First-principles data

[r2SCAN+rVV10 with HSE06 band edges] ordered GeSe0.75S0.25 [P-1, no. 2], sulfur-site fluorine (F_S), chemically ordered alloy (remark: this method missed its lab check): charge-state transition level (+1/-1) referenced to the VBM = 0.93 eV, charge-state transition level (+1/-1) under the CBM = 0.53 eV
[DFT-HSE06] rhombohedral aluminum fluoride, fluorine-site chlorine (Cl_F) (remark: the host's gap may be too narrow): charge-state transition level (+1/0) referenced to the VBM = 2.29 eV, charge-state transition level (+1/0) under the CBM = 8.24 eV
[DFT-HSE06] Si2CN4 [Aea2], O on N's site, on the 8b site with 1 C neighbours at a mean 1.21 Å (remark: the host's gap may be too narrow; this method missed its lab check): charge-state transition level (+1/0) referenced to the VBM = 2.88 eV, charge-state transition level (+1/0) under the CBM = 2.93 eV, charge-state transition level (0/-1) referenced to the VBM = 3.38 eV, charge-state transition level (0/-1) under the CBM = 2.43 eV
[r2SCAN with HSE06 band edges] monoclinic zirconia, zirconium-site palladium (Pd_Zr) (remark: less sure for a partly filled d or f shell; an unsure finite-size correction; the host's gap may be too narrow): charge-state transition level (-3/-4) referenced to the VBM = 4.68 eV, charge-state transition level (-3/-4) under the CBM = 0.53 eV
[G0W0@r2SCAN + r2SCAN relaxation energies] indium gallium zinc oxide [R3m, no. 160], gallium-site chromium (Cr_Ga) (remark: less sure for a partly filled d or f shell; a charge may not be stable; an unsure finite-size correction; the carriers may be the host's own; the host's gap may be too narrow; a doubtful quasiparticle; not converged with the cell's size; not checked against measurements): charge-state transition level (+3/+2) referenced to the VBM = 0.39 eV
[DD-RSH-CAM] HfO2 [Pca21], interstitial H (remark: a lower state may be missing; this method missed its lab check): charge-state transition level (+1/-1) referenced to the VBM = 4.77 eV, charge-state transition level (+1/-1) under the CBM = 2.34 eV
[DFT-HSE06] free-standing 2H-MoSe2 monolayer with Rh at the Mo site (remark: the defect holds the carrier little better than the perfect sheet does; such values missed their lab check): charge-state transition level (-1/-2) referenced to the VBM = 2.38 eV, charge-state transition level (-1/-2) under the CBM = -0.40 eV, (-1/-2) transition level referenced to vacuum = -3.35 eV
[r2SCAN with HSE06 band edges] boron carbide [Cm, no. 8], carbon-site sulfur (S_C), at the 2a Wyckoff position with 6 B nearest neighbours, average distance 1.74 Å (remark: the host's gap may be too narrow): charge-state transition level (+2/0) referenced to the VBM = 1.88 eV, charge-state transition level (+2/0) under the CBM = 1.92 eV, charge-state transition level (0/-1) referenced to the VBM = 3.05 eV, charge-state transition level (0/-1) under the CBM = 0.75 eV, charge-state transition level (-1/-2) referenced to the VBM = 3.33 eV, charge-state transition level (-1/-2) under the CBM = 0.46 eV